| Compound | Space group | System | Functional | Remark | Result |
|---|---|---|---|---|---|
| non-crystalline In–Ga–Zn oxide with [In]:[Ga]:[Zn] = 10:1:1 | - | In atom (neighbours O at 2.10, 2.11, 2.23 and 2.51 Å; H at 1.79 Å; nearest metal In at 3.30 Å; 1.79 Å from the defect) at interstitial H (charge -1; as H on metal; nearest metals In at 1.8 Å, Ga at 2.3 Å, In at 2.9 Å, In at 2.9 Å and In at 3.7 Å) | HSE06 ΔSCF on r2SCAN geometries | not checked against measurements; a learned potential made the glass; usually not the lowest form at this charge; without the cell's charged background, about 0.2 eV higher per unit of positive charge | core-level In 3d binding-energy shift (relative to its element's mean in the defect-free film) -0.36 eV |
| corundum (Al2O3) | - | Al-site Ca adjacent to O-site F, charge +1, spin 1/2, about C1 symmetry, nucleus: Al with 6 O at 1.80 to 2.17 Å, 2.17 Å from the atom with the most spin | PBEsol on HSE06 geometries | - | quadrupole coupling eQVzz/h of ²⁷Al -6.82 MHz; net spin on the atom (in its Voronoi cell) -0.002 electrons |
| amorphous In-Ga-Zn oxide (In:Ga:Zn = 4:2:3) | - | Zn atom (bonded to 3 O and 1 H; to 5 O without the defect; 1.82 Å from the defect) at an O vacancy with one H 2.2 Å away (charge -1; as H on metal; the missing O was bonded to 1 In, 1 Ga and 2 Zn; the metals nearest to the vacant site are Zn at 1.4 Å, Ga at 1.5 Å, Zn at 2.0 Å, In at 2.4 Å and Zn at 3.4 Å) | LAK on r2SCAN geometries | such values missed their lab check; a learned potential made the glass; it may ionize in a larger cell; metals trap two of the electrons, and in HSE06 such forms are almost never as stable as charge +1; the sign means little, as η is near 1 | quadrupole coupling C_Q of ⁶⁷Zn 15.2 MHz |
| a single Mo adatom at an A step (with a square microfacet) of Ti(0001) | - | - | r2SCAN+rVV10 | this method missed its lab check on barriers; the adatom is metastable, as it's lower once it enters or rearranges the surface; it may sink or react before it hops | hopping barrier along the step's foot 0.691 eV; barrier for descending the step by a hop, from its upper edge 1.574 eV; barrier for descending the step by exchange, from its upper edge 0.023 eV |
| cubic SiC | F-43m, #216 | interstitial He at the core of the 90° Shockley partial dislocation with Si core atoms, Burgers vector 1/6⟨112⟩, line along ⟨110⟩, glide plane (111), core structure: glide set, with the double-period reconstruction, one defect per 12.3 Å of line | HSE06 on r2SCAN geometries | the same calculation in r2SCAN missed its lab check in Si | binding energy to the dislocation (positive if they attract, charge 0) 1.12 eV |
| hexagonal CdSe | P6_3mc, #186 | hexagonal wurtzite, tensile loading parallel to [2-1-10], cell otherwise free to deform | r2SCAN | - | volume change (at 23.1% tensile strain) -5.2 % |
| gas-phase ligand exchange Ru(acac)2(CO)2 + AlCl3 → Ru(acac)Cl(CO)2 + Al(acac)Cl2 | - | acac: acetylacetonate | transition-state theory with Eckart tunneling on PBE0-D3(BJ)//ωB97X-D3(BJ) (ωB97X-V for some structures) | not checked against measurements; in ωB97M-V at 300 °C it's limited by collisions, so only an upper bound; overstated, as the saddle lies below the reactants | log10 of the rate constant in cm³ molecule⁻¹ s⁻¹ (100 °C, high-pressure limit) -9.6; log10 of the rate constant in cm³ molecule⁻¹ s⁻¹ (200 °C, high-pressure limit) -9.6; log10 of the rate constant in cm³ molecule⁻¹ s⁻¹ (300 °C, high-pressure limit) -9.6; log10 of the rate constant in cm³ molecule⁻¹ s⁻¹ (400 °C, high-pressure limit) -9.6 |
| clean (10-10) surface of wurtzite ZnO | - | surface Zn atom (bonded to 3 O, and to I of the adsorbate; 0.1 Å below the adsorbate-free surface's top heavy atom; one of 2 alike) beside reacted SiH2I2 (split into H2ISi (on O and Zn) and I (on Zn)), areal coverage of 0.75 per square nanometer | HSE06 ΔSCF on r2SCAN+rVV10 geometries | its lab check passed, but had no case like this; other products may be lower | core-level Zn 2p3/2 binding-energy shift (relative to the substrate's own line) 0.76 eV |
| non-crystalline In–Ga–Zn oxide with [In]:[Ga]:[Zn] = 1:1:2 | - | O atom (bonded to 1 In and 3 Zn; 3.49 Å from the defect) at interstitial H (charge +1; as a hydroxyl; nearest metals Zn at 2.3 Å, Zn at 2.4 Å, Ga at 2.8 Å, Zn at 3.1 Å and Ga at 3.2 Å) | HSE06 on r2SCAN geometries | such values missed their lab check; a learned potential made the glass | quadrupole coupling C_Q of ¹⁷O 2.26 MHz |
| (100) face of germanium in the 2×1 reconstruction, with each dimer passivated by one OH and one H and OH confined to one side of the row | - | etch step (*Ge)2(*GeH)Ge(OH) + HBr(g) → (*Ge)2(*GeH)GeBr + H2O(g) (HBr replacing OH), reactive Ge, pre-reaction bond lengths O 1.80, Ge 2.44, Ge 2.45, Ge 2.52 Å, 1.80 Å bond broken, 1.28 nm² supercell | RPBE//r2SCAN+rVV10 | r2SCAN+rVV10 missed its lab check on barriers; a higher saddle may lie on the way; a proton is already shared or passed in the adsorbed state; the saddle covers only a later part of the step | activation barrier (from the start of the path) -0.01 eV |
| orthorhombic RhSi | Pnma, #62 | P interstitial, other low-energy position, P in place of a host Si pushed off-site, P neighbors Rh ×6 and Si ×1, P offset 0.21 Å from the nearest regular Si lattice site | RPBE on rescaled r2SCAN geometries | not checked against measurements; the lowest interstitial has a host atom off its site, which may take a high barrier to reach | relative energy (above r2SCAN's most stable site, which has P next to 6 Rh and 2 Si, host Si displaced off the lattice sites; without zero-point energy) 0.11 eV |
| amorphous In-Ga-Zn oxide (In:Ga:Zn = 3:1:2) | - | O atom (bonded to 1 In and 2 Ga; 3.89 Å from the defect) at an O vacancy holding two H (charge 0; as two H on metals; the missing O was bonded to 4 In; nearest metals In at 2.1 Å, In at 2.2 Å, In at 2.5 Å, In at 2.5 Å and Ga at 3.6 Å) | HSE06 on r2SCAN geometries | such values missed their lab check; a learned potential made the glass | quadrupole coupling C_Q of ¹⁷O 5.22 MHz |
| m-ZrO2 | - | O-site C adjacent to Zr-site Sr, ground-state structure at each charge state q | HSE06 | the supercell may bias an open shell's anisotropy; not checked against measurements | slope of the formation energy with tensile biaxial strain in the (001) plane (charge -1, Fermi level at the valence band top) -401 meV/%; slope of the formation energy with tensile strain under uniaxial stress along [100] (charge -1, Fermi level at the valence band top) -185 meV/% |
| aqueous conversion of [Ni(HO2)(H2O2)(O2)(H2O)3] (octahedral, quartet, ligand bound by 2 O and 1 OH, protonated at O ×2 and coordinated O) to [Ni(HO2)(H2O2)(O2)(H2O)2] (square pyramidal, doublet, ligand bound by 2 O and 1 OH, protonated at O ×2 and coordinated O) | - | balanced by liquid water; ligand, in any protonation state: peroxide | ωB97M-V/SMD//B3LYP-D4 with no outer waters | not checked against measurements; a ligand is largely a radical, so the oxidation state is only formal | standard Gibbs energy change at 25 °C 30.4 kJ/mol |
| gaseous Mn(iPr-amd)2 | - | name: bis(N,N'-diisopropylacetamidinato)manganese | ωB97M-V//ωB97X-D3(BJ) | not checked against measurements | adiabatic ionization energy 6.14 eV |
| a-ZrSiO4 | - | reaction Si-O + NH3 → Si-NH2 + H-O of one molecule with one Si-O bond, reaction at Si in 4-fold O coordination, cleaving a representative 1.64 Å bond to O that is linked to 1 Si and 2 Zr at 113° and 132° to the cleaved bond | r2SCAN+rVV10 | this method missed its lab check on reaction energies; a learned potential made the glass; other bonds change too; the search is unsure in glasses with a metal | free energy of reaction (each gas at 1 bar, 25 °C) 1.66 eV; free energy of reaction (each gas at 1 bar, 400 °C) 2.31 eV; free energy of reaction (each gas at 1 bar, 900 °C) 3.12 eV |